Calculated properties

Formula & Space group & Case & Functional & Remark & Result & measured \\
\hline
mazorite (barium phosphate) & - & Eu_Ba, Wyckoff site 3a, x = 0, y = 0, z = 0 & HSE06 & - & (+/0) charge transition level above the VBM 2.33 eV; (+/0) charge transition level below the CBM 4.67 eV & - \\
tetragonal PdDy2BaO5 & P4/mbm & V_Pd & DD-RSH-CAM & 4f levels left out & (0/2−) charge transition level above the VBM 1.55 eV; (0/2−) charge transition level below the CBM 3.58 eV & - \\
monoclinic PtCdGeO5 & C2/c & V_O, 8f site at (0.11, 0.21, 0.62) & HSE06 & further charges may be stable & (0/−) charge transition level above the VBM 1.55 eV; (0/−) charge transition level below the CBM 0.81 eV; (−/2−) charge transition level above the VBM 2.35 eV; (−/2−) charge transition level below the CBM 0.01 eV & - \\
HfS2 & Fd-3m & interstitial Hf & r2SCAN with HSE06 band edges & Its formation energy is below zero at every Fermi level, so either the crystal takes up this defect in bulk, or a competing phase that would limit it isn't listed & (+/0) charge transition level above the VBM 1.43 eV; (+/0) charge transition level below the CBM 0.00 eV & - \\
beta-gallium oxide & - & Ca_Ga-Ti_Ga associate & r2SCAN & - & (+/0) charge transition level above the VBM -0.09 eV & - \\
cubic magnesium phosphide & - & C_P, Wyckoff site 8a, x = 0, y = 0, z = 0 & r2SCAN with HSE06 band edges & further charges may be stable & (0/−) charge transition level above the VBM 0.54 eV; (0/−) charge transition level below the CBM 1.71 eV & - \\
orthorhombic Na2KBO3 & Pmmn & H_i & r2SCAN with HSE06 band edges & - & (+/−) charge transition level above the VBM 3.01 eV; (+/−) charge transition level below the CBM 1.67 eV & - \\
rutile TiO2 & P42/mnm & H on O's site & r2SCAN with HSE06 band edges & further charges may be stable & (+/0) charge transition level above the VBM 3.20 eV; (+/0) charge transition level below the CBM 0.18 eV & TiO2 (phase not stated): defect level below the conduction band = 20 meV (for H, shallow donor) \\
C-type yttrium oxide & - & Hf_Y-O_i associate & HSE06 & - & (2+/+) charge transition level above the VBM 0.42 eV; (2+/+) charge transition level below the CBM 5.24 eV; (+/−) charge transition level above the VBM 1.85 eV; (+/−) charge transition level below the CBM 3.81 eV; (−/2−) charge transition level above the VBM 5.58 eV; (−/2−) charge transition level below the CBM 0.07 eV & - \\
cubic Na3SbO3 & I-43m & Te_Sb & HSE06 & - & (+/0) charge transition level above the VBM 2.86 eV; (+/0) charge transition level below the CBM 1.23 eV; (0/−) charge transition level above the VBM 3.65 eV; (0/−) charge transition level below the CBM 0.44 eV & - \\
ordered inverse spinel zinc orthostannate & P4122 & O_i & r2SCAN with HSE06 band edges & further charges may be stable & (+/0) charge transition level above the VBM 1.09 eV; (+/0) charge transition level below the CBM 2.17 eV; (0/2−) charge transition level above the VBM 3.01 eV; (0/2−) charge transition level below the CBM 0.25 eV & - \\
monoclinic Zr2HfCa3N6 & C2/m & La_Ca, Wyckoff site 2a, x = 0, y = 0, z = 0 & HSE06 & - & (+/0) charge transition level above the VBM 1.41 eV; (+/0) charge transition level below the CBM 0.00 eV & - \\